DFT results

Task: estimate the r²SCAN+rVV10 result for Cs3Sm2AcSe6 (space group C2/m) (remark: 4f levels left out).
Answer: energy above hull (E_hull) 8 meV per atom, density 5.56 g/cm³ and formation energy with SOC -2.044 eV atom⁻¹

Task: estimate the r²SCAN result for HfPdPt2 (space group P4/mmm) (remark: metallic, and in good metals electrons carry most of the heat).
Answer: Pugh's ratio B/G 2.11, longitudinal elastic wave velocity (vl) 4.65 km/s, vt 2.51 km/s, average elastic wave velocity vm 2.80 km/s, ΘD 331 K and minimum lattice thermal conductivity κ_min 0.85 W/m-K